DFT results

Compound; Space group; Theory; Remark; Result
Ca2Cu3; P-3m1; PET-MAD-S 1.6 (machine-learned potential); -; "elastic stiffness constant C44 11.30 GPa; VRH Poisson's ratio 0.284; aggregate compressional wave velocity VP 4.140 km/s; transverse acoustic velocity vT in polycrystalline form 2.273 km/s; θD from elastic constants 261.8 K"
rhombohedral Zn₃Ga₅; R-3m, #166; MACE-MPA-0 (machine-learned potential); -; "elastic stiffness constant C44 15.13 GPa; VRH Poisson's ratio 0.426; aggregate compressional wave velocity VP 3.113 km/s; transverse acoustic velocity vT in polycrystalline form 1.119 km/s; θD from elastic constants 145.3 K"
rhombohedral CdGaAsSe; R3m, #160; DFT-PBEsol; -; "elastic stiffness constant C44 23.23 GPa; VRH Poisson's ratio 0.304; aggregate compressional wave velocity VP 4.143 km/s; transverse acoustic velocity vT in polycrystalline form 2.200 km/s; θD from elastic constants 249.6 K"
hexagonal Ca₃ZnAl₃Ge₂; P-62m, #189; MACE-MPA-0 (machine-learned potential); -; "elastic stiffness constant C44 40.94 GPa; VRH Poisson's ratio 0.244; aggregate compressional wave velocity VP 5.121 km/s; transverse acoustic velocity vT in polycrystalline form 2.980 km/s; θD from elastic constants 357.0 K"
trigonal Sc₂Zr₃N₄; P-3m1, #164; MACE-MPA-0 (machine-learned potential); doubtful: the cell is unstable against strain in DFT; "elastic stiffness constant C44 49.27 GPa; VRH Poisson's ratio 0.285; aggregate compressional wave velocity VP 7.002 km/s; transverse acoustic velocity vT in polycrystalline form 3.836 km/s; θD from elastic constants 539.5 K"
rhombohedral CuAl₄; R-3m, #166; EAM (force field); -; "elastic stiffness constant C44 40.70 GPa; VRH Poisson's ratio 0.333; aggregate compressional wave velocity VP 6.530 km/s; transverse acoustic velocity vT in polycrystalline form 3.270 km/s; θD from elastic constants 445.0 K"
hexagonal MgIn₂P₂; P6₃/mmc, #194; MACE-MPA-0 (machine-learned potential); -; "elastic stiffness constant C44 20.36 GPa; VRH Poisson's ratio 0.305; aggregate compressional wave velocity VP 4.530 km/s; transverse acoustic velocity vT in polycrystalline form 2.398 km/s; θD from elastic constants 279.2 K"
trigonal SrMg₂F₆; P-31m, #162; SevenNet-0 (machine-learned potential); -; "elastic stiffness constant C44 34.62 GPa; largest normal-mode wavenumber at the simulation cell's Brillouin-zone center 427.5 cm^-1; VRH Poisson's ratio 0.305; aggregate compressional wave velocity VP 5.543 km/s; transverse acoustic velocity vT in polycrystalline form 2.936 km/s; θD from elastic constants 403.7 K"
Ta3TiC2Sn2; P3m1; PET-OMat-S (machine-learned potential); -; "elastic stiffness constant C44 92.23 GPa; VRH Poisson's ratio 0.283; aggregate compressional wave velocity VP 4.810 km/s; transverse acoustic velocity vT in polycrystalline form 2.647 km/s; θD from elastic constants 351.6 K"
trigonal Rb₂KNb₃O₉; P3m1, #156; DFT (r2SCAN); -; "elastic stiffness constant C44 26.51 GPa; VRH Poisson's ratio 0.364; aggregate compressional wave velocity VP 5.320 km/s; transverse acoustic velocity vT in polycrystalline form 2.462 km/s; θD from elastic constants 347.0 K"
tetragonal VPd₅Au₂; I4/mmm, #139; PET-OMat-S (machine-learned potential); -; "elastic stiffness constant C44 70.17 GPa; VRH Poisson's ratio 0.351; aggregate compressional wave velocity VP 4.213 km/s; transverse acoustic velocity vT in polycrystalline form 2.019 km/s; θD from elastic constants 270.2 K"
hexagonal YAuSi; P-62m, #189; PET-OMat-S (machine-learned potential); -; "elastic stiffness constant C44 54.28 GPa; VRH Poisson's ratio 0.311; aggregate compressional wave velocity VP 4.182 km/s; transverse acoustic velocity vT in polycrystalline form 2.189 km/s; θD from elastic constants 269.4 K"